Formula	System	Method	Remark	Bond dissociation energy at 0 K [eV]
the gas-phase dissociation TaCl5(NH3) → TaCl4(NH3) + Cl	-	r2SCAN-D4//ωB97X-D3(BJ)	not checked against measurements	3.94
gas-phase dissociation SnMeEt → SnEt + CH3	-	B2GP-PLYP-D3(BJ)//ωB97X-D3(BJ)	not checked against measurements	2.32
unimolecular decomposition of AlClBr(g) to AlBr(g) and Cl(g)	-	B2GP-PLYP-D3(BJ)//ωB97X-D3(BJ)	not checked against measurements	3.01
gas-phase dissociation Ni(CO)(CNMe) → Ni(CNMe) + CO	CNMe: methyl isocyanide	B2GP-PLYP-D3(BJ)//ωB97X-D3(BJ)	not checked against measurements	2.47